BaAgScSe3 (space group P21/m), V(Sc) defect / r2SCAN+rVV10 with HSE06 band edges / transition level above valence band (-2/-3) 0.82 eV / transition level below conduction band (-2/-3) 0.59 eV
AgAlSiSe4 (space group I-4), V(Ag) defect / r2SCAN+rVV10 with HSE06 band edges (remark: further charges may be stable) / transition level above valence band (0/-1) 0.14 eV / transition level below conduction band (0/-1) 2.80 eV